KCdSb (P4/nmm, tetragonal), (100) slab, 11.9 Å film by HSE06+D3(BJ) → electron affinity 2.9 eV
ordered InP0.6As0.4 (R3m, rhombohedral), (11-20) slab, 8.4 Å film by PBEsol+D3(BJ) → electron affinity 3.8 eV
rutile HfO2 (P42/mnm, tetragonal), (100) slab, 12.1 Å film by HSE06@PBE → electron affinity 3.1 eV; vs lab value: HfO2 (phase not stated): electron affinity = 2.5 eV
α-CsCl, (110) slab, 11.5 Å film by LDA → electron affinity 1.2 eV
ordered Hf0.5Zr0.5O2 (C2/m, monoclinic), 2D sheet, 1 layer by HSE06@PBE → electron affinity 2.6 eV
BaSeO3 (P21/m, monoclinic), (010) slab, 8.5 Å film by PBE → electron affinity 2.4 eV
LiInO2 (R-3m), (11-20) surface, 6.4 Å film by PBEsol → electron affinity 4.0 eV
ordered In0.5Ga0.25Al0.25N (R3m, rhombohedral), (11-20) slab, 5.0 Å film by PBEsol → electron affinity 4.5 eV
C (R-3, rhombohedral), (10-11) slab, 3.9 Å film, hydrogen-capped by r²SCAN → electron affinity 0.7 eV
LaYO3 (R32, rhombohedral), (10-10) slab, 6.9 Å film by PBEsol → electron affinity 1.6 eV
Pb3Sn2S2Se3 (R-3m), (11-20) surface, 6.4 Å film by PBEsol → electron affinity 4.1 eV
antifluorite Li2S (Fm-3m, cubic), (111) slab, 16.5 Å film by PBEsol → electron affinity 1.2 eV